DFT results

Calculations on ZnGeSe2 (P4mm) (on the lattice of SnGeSe2) with DFT (LDA) yield a density of states within about 0.2 eV of the Fermi level of 0.228 states/eV per atom and a mean Fermi velocity of 5.643 10⁵ m/s.

Calculations on cubic ScGaO3 (Pm-3m, #221) with DFT-PBE yield a density of states within about 0.2 eV of the Fermi level of 0.949 states/eV per atom.